Calculated properties

r2SCAN+rVV10 run on FeIn2Se4 in #121 finished: mean Fe on-site force constant = 118 N/m, mean In on-site force constant = 139 N/m, mean Se on-site force constant = 118 N/m
r2SCAN run on Y2(CN2)3 in #12 finished: mean Y on-site force constant = 195 N/m, mean C on-site force constant = 891 N/m, mean N on-site force constant = 510 N/m
r2SCAN run on Er(OH)3 in P63/m finished: mean Er on-site force constant = 244 N/m, mean O on-site force constant = 382 N/m, mean H on-site force constant = 286 N/m
r2SCAN run on MnRhAs in #189 finished: mean Mn on-site force constant = 73 N/m, mean Rh on-site force constant = 143 N/m, mean As on-site force constant = 177 N/m
r2SCAN+U run on CrF3 in R-3c finished: mean Cr on-site force constant = 434 N/m, mean F on-site force constant = 158 N/m
r2SCAN run on InSiO3 in P-31m finished: mean In on-site force constant = 232 N/m, mean Si on-site force constant = 501 N/m, mean O on-site force constant = 321 N/m
r2SCAN run on K2PdO2 in Immm finished: mean K on-site force constant = 53 N/m, mean Pd on-site force constant = 317 N/m, mean O on-site force constant = 152 N/m
r2SCAN+rVV10 run on YAsS3 in Ama2 finished: mean Y on-site force constant = 136 N/m, mean As on-site force constant = 184 N/m, mean S on-site force constant = 116 N/m
r2SCAN+rVV10 run on LaYS3 in Pnma finished: mean La on-site force constant = 106 N/m, mean Y on-site force constant = 155 N/m, mean S on-site force constant = 101 N/m
r2SCAN run on ekanite (Ca2ThSi8O20) finished: mean Ca on-site force constant = 132 N/m, mean Th on-site force constant = 329 N/m, mean Si on-site force constant = 769 N/m, mean O on-site force constant = 360 N/m
r2SCAN+U run on NaMnF4 in #14 finished: mean Na on-site force constant = 60 N/m, mean Mn on-site force constant = 419 N/m, mean F on-site force constant = 124 N/m
r2SCAN run on Na2YbGeO4 in #121 finished: mean Na on-site force constant = 66 N/m, mean Yb on-site force constant = 191 N/m, mean Ge on-site force constant = 520 N/m, mean O on-site force constant = 195 N/m
r2SCAN run on NbNiSi in Pnma finished: mean Nb on-site force constant = 215 N/m, mean Ni on-site force constant = 162 N/m, mean Si on-site force constant = 225 N/m
r2SCAN run on Li4OsH6 in R-3c finished: mean Li on-site force constant = 47 N/m, mean Os on-site force constant = 548 N/m, mean H on-site force constant = 85 N/m
r2SCAN+U run on O3-NaCoO2 in R-3m finished: mean Na on-site force constant = 91 N/m, mean Co on-site force constant = 480 N/m, mean O on-site force constant = 256 N/m
r2SCAN+U run on ZnMo2O4 in #227 finished: mean Zn on-site force constant = 151 N/m, mean Mo on-site force constant = 360 N/m, mean O on-site force constant = 212 N/m
r2SCAN run on MnPF in P-1 finished: mean Mn on-site force constant = 124 N/m, mean P on-site force constant = 145 N/m, mean F on-site force constant = 81 N/m
r2SCAN+U run on AlTiO3 in #1 finished: mean Al on-site force constant = 298 N/m, mean Ti on-site force constant = 302 N/m, mean O on-site force constant = 242 N/m
r2SCAN+rVV10 run on C4H8BNaO4 in #15 finished: mean Na on-site force constant = 57 N/m, mean H on-site force constant = 225 N/m, mean B on-site force constant = 544 N/m, mean C on-site force constant = 799 N/m, mean O on-site force constant = 407 N/m
r2SCAN run on Er2(C2O4)(HPO3)2·4H2O in #2 finished: mean Er on-site force constant = 246 N/m, mean H on-site force constant = 248 N/m, mean C on-site force constant = 915 N/m, mean P on-site force constant = 986 N/m, mean O on-site force constant = 437 N/m
r2SCAN run on Lu3Au3Sb4 in I-43d finished: mean Lu on-site force constant = 74 N/m, mean Au on-site force constant = 119 N/m, mean Sb on-site force constant = 119 N/m
r2SCAN+rVV10 run on Ba6Te5Se in #12 finished: mean Ba on-site force constant = 60 N/m, mean Te on-site force constant = 58 N/m, mean Se on-site force constant = 46 N/m
r2SCAN+rVV10 run on Mg3MnTe4 in #31 finished: mean Mg on-site force constant = 79 N/m, mean Mn on-site force constant = 88 N/m, mean Te on-site force constant = 95 N/m
r2SCAN run on K3FeO2 in #92 finished: mean K on-site force constant = 37 N/m, mean Fe on-site force constant = 247 N/m, mean O on-site force constant = 146 N/m
r2SCAN run on AM-1 (Na2TiSi4O11·2H2O) finished: mean Na on-site force constant = 56 N/m, mean Ti on-site force constant = 521 N/m, mean H on-site force constant = 267 N/m, mean Si on-site force constant = 777 N/m, mean O on-site force constant = 389 N/m
r2SCAN run on BaSi7P10 in #1 finished: mean Ba on-site force constant = 39 N/m, mean Si on-site force constant = 240 N/m, mean P on-site force constant = 190 N/m
r2SCAN run on FrLaF4 in Pnma finished: mean Fr on-site force constant = 55 N/m, mean La on-site force constant = 209 N/m, mean F on-site force constant = 68 N/m
r2SCAN run on ScGaS3 in #62 finished: mean Sc on-site force constant = 141 N/m, mean Ga on-site force constant = 182 N/m, mean S on-site force constant = 137 N/m
r2SCAN run on Sc3BO6 in Cmc21 finished: mean Sc on-site force constant = 260 N/m, mean B on-site force constant = 414 N/m, mean O on-site force constant = 253 N/m
r2SCAN run on CrP2O8 in #15 finished: mean Cr on-site force constant = 441 N/m, mean P on-site force constant = 910 N/m, mean O on-site force constant = 348 N/m
r2SCAN run on RbH3P2O6 in P-1 finished: mean Rb on-site force constant = 24 N/m, mean H on-site force constant = 155 N/m, mean P on-site force constant = 934 N/m, mean O on-site force constant = 382 N/m
r2SCAN run on CsCl-type LaHg finished: mean La on-site force constant = 54 N/m, mean Hg on-site force constant = 33 N/m